According to PBE, Ba2CuWO6 (I4/m) (remark: doubtful) has a magnetization M of 0.1 μ_B/atom. At the optB88-vdW level, a free-standing 2D crystal of Mo1 S1 Te3 W1 (remark: doubtful) shows a density of electronic states g(E) within roughly 0.4 eV on either side of the Fermi level of 0.261 states/eV per atom.